Computed values

When the reaction O-H* + Ru(tmm)(CO)3 → O-Ru(CO)3(tmm·H)* (Ru(tmm)(CO)3 = tricarbonyl(trimethylenemethane)ruthenium) at a full inhibitor layer of acetic acid (bound by AcOH + OH* → C2H3O2* + H2O; 3.4 per nm²) on amorphous SiO2 surface bearing 4.1 OH groups per nm² (1.45 nm² cell, gas at 10 Pa) is calculated with transition-state theory on HSE06-D3(BJ)//r2SCAN+rVV10 (remark: not checked against measurements; an unconfirmed saddle; one patch of a glass that a learned potential made; the slab has a lower form; with estimated vibrations), the log10 of the surface reaction rate constant relative to the adsorbed state, k in s⁻¹, T = 250 °C is -6.5.
When the reaction [CHO2]* + Ru(tmm)(CO)3 → [CHO2]Ru(tmm)(CO)2* + CO (Ru(tmm)(CO)3 = tricarbonyl(trimethylenemethane)ruthenium) at a full inhibitor layer of HCOOH (bound by HCOOH + NH2* → CHO2* + NH3; 4.3 per nm²) on a-Si3N4 with an areal density of 4.3 per nm² for NH2 and 4.3 per nm² for NH (1.16 nm² cell, gas at 10 Pa) is calculated with transition-state theory on ωB97M-V//r2SCAN+rVV10 (remark: not checked against measurements; an unconfirmed saddle; its edge-sharing tetrahedra may be unusually reactive; one patch of a glass that a learned potential made; the slab has a lower form; with estimated vibrations), the log10 of the surface reaction rate constant relative to the adsorbed state, k in s⁻¹, T = 250 °C is -3.2.